Simulation summary

formula	space group	case	functional	distance between the Ga-O neighbours that the load stretches most (at 0% tensile strain) [Å]	distance between the Ga-O neighbours that the load stretches most (at 1.2% tensile strain) [Å]	distance between the Ga-O neighbours that the load stretches most (at 3% tensile strain) [Å]	distance between the Ga-O neighbours that the load stretches most (at 6% tensile strain) [Å]	distance between the Ga-O neighbours that the load stretches most (at 7.5% tensile strain) [Å]	distance between the Ga-O neighbours that the load stretches most (at 9% tensile strain) [Å]
Ga2O3 (gallium(III) oxide)	No. 12	β-gallia structure, lattice parameters b < c < a, monoclinic angle 104°, uniaxially strained normal to the (001) plane, laterally clamped	r²SCAN	2.078	2.089	2.104	2.135	2.158	2.178